* monoclinic HfO2 in P21/c, Ti on Hf's site next to a vacancy of O, charge 0, spin 1, on the O site with 3 Hf at a mean 2.08 Å, about C1 symmetry, nucleus: Hf with 6 O at 2.01 to 2.24 Å, 3.35 Å from the atom with the most spin: r2SCAN on HSE06 geometries net spin on the atom (in its Voronoi cell) 0.169 electrons
* 4H-SiC, O–As complex (O_C–As_Si), 4H polytype, charge +2, spin 1/2, on the hexagonal site of C and the quasi-cubic site of Si, about Cs symmetry, nucleus: C with 3 Si at 1.89 to 1.91 Å and 1 As at 1.90 Å, 1.9 Å from the atom with the most spin, mean of 2 alike: r2SCAN on HSE06 geometries net spin on the atom (in its Voronoi cell) 0.070 electrons